Simulation summary

Calculations on ordered InTe₀.₅S₀.₅ [Fmmm] (+3% biaxial strain in the (010) plane, other dimensions held) with SevenNet-l3i5 (machine-learned potential) yield an energy relative to the unstrained cell of 7.433 meV/atom and a mean in-plane stress, positive in tension of 1.187 GPa.
With MACE-MPA-0 (machine-learned potential), we obtain for Cu₂YBaO₅ [P4/mmm] a volume of 12.8 Å³/atom.
With TPSS, we obtain for Ni₂CoSi₆ [P3̄m1] (+1.5% biaxial strain in the (0001) plane, other dimensions held) a density of states within about 0.2 eV of the Fermi level of 0.212 states/eV per atom.
With PBEsol, we obtain for Al₂CS [R3m] a hole mass (harmonic mean over directions) of 0.490 m_e, a shear modulus (Hill average) of 60.43 GPa, a Young's modulus (Hill average) of 149.9 GPa, an elastic constant C11 of 222.6 GPa and an elastic constant C12 of 64.54 GPa.
With PBE+U, we obtain for Ta₆FePb₂O₁₈ [Cm] a largest spin moment on one atom of 3.740 μB.
Calculations on SiPCl [P1] (+0.8% uniaxial strain along [001]) with PBEsol+D3(BJ) (remark: doubtful) yield an electron effective mass of 0.94 m_e.
With PBE, we obtain for In₆TeO₁₂ [R3̄] (remark: doubtful: it includes the strain energy of another functional's geometry) a formation energy of -1.45 eV/atom.
Calculations on VTiHf₂N₄ [P2/m] (-1.6% biaxial strain in the (001) plane) with PBE yield a volume of 10.4 Å³/atom.
With HSE06@PBE, we obtain for AgNaClBr [R3m] a computed band gap of 3.61 eV.
With r2SCAN, we obtain for ordered Sn₀.₅Ge₃.₅Hf₃ [C2/m] a density of states within about 0.4 eV of the Fermi level of 0.506 states/eV per atom.
Calculations on CoMnBe₂ [Fm3̄m] with LDA yield a magnetic moment of 0.74 μB/atom.
With PBE, we obtain for TiLaO₂S [P4/mmm] (at 8 GPa) a volume of 14.5 Å³/atom.